Formula & Symmetry & System & Theory & Remark & Result \\
\hline
Ga3Al3P4Sb2 & P3m1 & - & PET-OMAD-S (machine-learned potential) & - & wavenumber of the lowest-lying optical phonon at the Brillouin zone centre (negative if imaginary) 37.84 cm-1 \\
Zr$_{2}$NiSi$_{3}$ & P6$_{3}$/mmc, hexagonal & - & SevenNet-0 (machine-learned potential) & - & wavenumber of the lowest-lying optical phonon at the Brillouin zone centre (negative if imaginary) 100.5 cm-1 \\
HfTaWN3 & P3m1 & - & PET-OMAD-S (machine-learned potential) & - & wavenumber of the lowest-lying optical phonon at the Brillouin zone centre (negative if imaginary) 101.5 cm-1 \\
In$_{2}$Al$_{3}$As$_{4}$Sb & Imm2, orthorhombic & - & GGA-PBEsol & - & wavenumber of the lowest-lying optical phonon at the Brillouin zone centre (negative if imaginary) 38.02 cm-1 \\
Ni$_{2}$AuSn & F$\bar{4}$3m, cubic & - & PET-OMat-S (machine-learned potential) & - & wavenumber of the lowest-lying optical phonon at the Brillouin zone centre (negative if imaginary) 109.1 cm-1 \\
Ni5B2 & Cmmm & - & SevenNet-0 (machine-learned potential) & - & wavenumber of the lowest-lying optical phonon at the Brillouin zone centre (negative if imaginary) 121.4 cm-1 \\
Hg$_{4}$SSe$_{3}$ & Pmm2, orthorhombic & - & GGA-PBEsol & - & wavenumber of the lowest-lying optical phonon at the Brillouin zone centre (negative if imaginary) 18.37 cm-1 \\
Ag$_{2}$FeCuP$_{2}$O$_{8}$ & P$\bar{4}$, tetragonal & - & PET-OMat-S (machine-learned potential) & doubtful: it relaxed to a cell whose proportions differ from the given one's by over 8% & wavenumber of the lowest-lying optical phonon at the Brillouin zone centre (negative if imaginary) 43.48 cm-1 \\
Cs$_{2}$InCl$_{5}$ & P4/mmm, tetragonal & - & PET-OMat-S (machine-learned potential) & - & wavenumber of the lowest-lying optical phonon at the Brillouin zone centre (negative if imaginary) 31.61 cm-1 \\
InAsS & C2/m & - & rev-vdW-DF2 & - & wavenumber of the lowest-lying optical phonon at the Brillouin zone centre (negative if imaginary) 57.98 cm-1 \\
VNb$_{2}$CN$_{2}$ & P$\bar{3}$m1, trigonal & - & MACE-MPA-0 (machine-learned potential) & - & wavenumber of the lowest-lying optical phonon at the Brillouin zone centre (negative if imaginary) 87.77 cm-1 \\
Ga$_{2}$Al$_{3}$As$_{4}$Sb & Imm2, orthorhombic & - & PET-OMat-S (machine-learned potential) & - & wavenumber of the lowest-lying optical phonon at the Brillouin zone centre (negative if imaginary) 51.47 cm-1 \\
NiCu$_{3}$Al$_{3}$ & R3m, rhombohedral & - & MACE-MPA-0 (machine-learned potential) & - & wavenumber of the lowest-lying optical phonon at the Brillouin zone centre (negative if imaginary) 56.06 cm-1 \\
Cr$_{6}$N & P$\bar{3}$1m, trigonal & - & SevenNet-l3i5 (machine-learned potential) & - & wavenumber of the lowest-lying optical phonon at the Brillouin zone centre (negative if imaginary) -172.4 cm-1 \\
C$_{9}$H$_{5}$N & P$\bar{1}$, triclinic & under an applied pressure of 0.5 GPa & rVV10 & - & wavenumber of the lowest-lying optical phonon at the Brillouin zone centre (negative if imaginary) 30.57 cm-1 \\
C$_{26}$H$_{17}$I$_{2}$NO$_{4}$ & P$\bar{1}$, triclinic & - & rVV10 & - & wavenumber of the lowest-lying optical phonon at the Brillouin zone centre (negative if imaginary) 21.28 cm-1 \\
Pt$_{2}$Al & P6$_{3}$/mmc, hexagonal & - & GGA-PBEsol & - & wavenumber of the lowest-lying optical phonon at the Brillouin zone centre (negative if imaginary) 76.86 cm-1 \\
Ti5Ni4Pt & P4/mmm & - & PET-OMat-S (machine-learned potential) & - & wavenumber of the lowest-lying optical phonon at the Brillouin zone centre (negative if imaginary) 46.24 cm-1 \\
Ti$_{5}$W$_{4}$Al & P4/mmm, tetragonal & - & SevenNet-l3i5 (machine-learned potential) & - & wavenumber of the lowest-lying optical phonon at the Brillouin zone centre (negative if imaginary) 48.12 cm-1 \\
Zn$_{5}$Hg$_{2}$Se$_{7}$ & R3m, rhombohedral & - & PET-OMat-S (machine-learned potential) & - & wavenumber of the lowest-lying optical phonon at the Brillouin zone centre (negative if imaginary) 19.71 cm-1 \\
BaYMn4P4 & P4/mmm & - & GGA-PBEsol & - & wavenumber of the lowest-lying optical phonon at the Brillouin zone centre (negative if imaginary) 84.26 cm-1 \\
Ti$_{10}$Zn$_{8}$GaGe & I4/mmm, tetragonal & - & PET-MAD-S 1.6 (machine-learned potential) & - & wavenumber of the lowest-lying optical phonon at the Brillouin zone centre (negative if imaginary) 64.43 cm-1 \\
Cu$_{2}$Ga$_{3}$Sn & Cmmm, orthorhombic & - & PET-OMAD-S (machine-learned potential) & - & wavenumber of the lowest-lying optical phonon at the Brillouin zone centre (negative if imaginary) -55.98 cm-1 \\
ScNbO$_{4}$ & I4$_{1}$/amd, tetragonal & - & GGA-PBEsol & - & wavenumber of the lowest-lying optical phonon at the Brillouin zone centre (negative if imaginary) -61.98 cm-1; orientationally averaged electronic relative permittivity ε$_{r}$,∞ 4.766; mean long-wavelength refractive index 2.183; refractive index difference n$_{e}$ − n$_{o}$ 0.091 \\
Ni3CuAl3 & R3m & - & EAM (force field) & doubtful: it relaxed to a cell whose proportions differ from the given one's by over 8% & wavenumber of the lowest-lying optical phonon at the Brillouin zone centre (negative if imaginary) 41.66 cm-1 \\
Ti$_{3}$SiC & Cmcm, orthorhombic & - & GGA-PBEsol & - & wavenumber of the lowest-lying optical phonon at the Brillouin zone centre (negative if imaginary) 173.2 cm-1 \\
ZnMoO$_{4}$ & I4$_{1}$/a, tetragonal & - & GGA-PBEsol & - & wavenumber of the lowest-lying optical phonon at the Brillouin zone centre (negative if imaginary) -75.41 cm-1 \\
CdHgSSe & P3m1, trigonal & - & MACE-MPA-0 (machine-learned potential) & - & wavenumber of the lowest-lying optical phonon at the Brillouin zone centre (negative if imaginary) 30.78 cm-1 \\
Cd$_{2}$Sn$_{3}$O$_{8}$ & C2/m, monoclinic & - & GGA-PBEsol & - & wavenumber of the lowest-lying optical phonon at the Brillouin zone centre (negative if imaginary) 88.73 cm-1 \\
Cu$_{2}$HgSiS$_{2}$Te$_{2}$ & Fmm2, orthorhombic & - & PET-OMAD-S (machine-learned potential) & - & wavenumber of the lowest-lying optical phonon at the Brillouin zone centre (negative if imaginary) 17.86 cm-1 \\
VMo5Sn2 & P-4m2 & - & MACE-MPA-0 (machine-learned potential) & - & wavenumber of the lowest-lying optical phonon at the Brillouin zone centre (negative if imaginary) 88.48 cm-1 \\
Sr$_{3}$Mg$_{4}$Y & P4/mmm, tetragonal & - & r²SCAN & - & wavenumber of the lowest-lying optical phonon at the Brillouin zone centre (negative if imaginary) 54.63 cm-1 \\